Calculations on the (100) facet of YRh2Sn [I4/mmm] (11.1 Å thin film) with DFT-PBEsol yield a WF of 3.69 eV.

With DFT-HSE06, we obtain for the (001) facet of IrSbAs [P2_1/c] (8.8 Å thin film) a WF of 4.78 eV.

Calculations on the (100) facet of Nb6MoCr [I4/mmm] (11.3 Å thin film) with DFT (LDA) yield a WF of 4.32 eV.

With v2-sregTM, we obtain for the (001) surface of AuAg [Pmma] (10.0 Å film) (remark: doubtful) a WF of 4.87 eV.

With DFT-r2SCAN, we obtain for the (110) surface of Ba3SrCa2 [P4/mmm] (9.9 Å film) (remark: doubtful: the cells may differ in a second way, such as a distortion that only some of them made, so their differences needn't come from the stated change) a WF of 2.47 eV.

Calculations on the (100) facet of RuPdGeSi [Pmn2_1] (9.4 Å thin film) with BLYP yield a WF of 4.17 eV.

With DFT-r2SCAN, we obtain for the (001) surface of Ru2CoAl2 [I4/mmm] (14.0 Å film) a WF of 3.31 eV.

With DFT-HSE06, we obtain for the (110) surface of MnCu2Al Heusler alloy [Fm-3m] (4.1 Å film) a WF of 4.35 eV.

With DFT-PBEsol, we obtain for the (001) facet of CrPd2Au6 [C2/m] (18.2 Å thin film) (remark: not the ground state) a WF of 5.21 eV.

Calculations on the (010) facet of HfNb2B4 [Immm] (8.3 Å thin film) with DFT-HSE06 yield a WF of 4.44 eV.

Calculations on the (11-20) facet of MgSc4AgZn2 [R-3m] (11.9 Å thin film) with DFT-HSE06 yield a WF of 3.88 eV.

With DFT-PBEsol, we obtain for the (110) facet of BaY4In5 [P4/mmm] (10.7 Å thin film) a WF of 3.31 eV.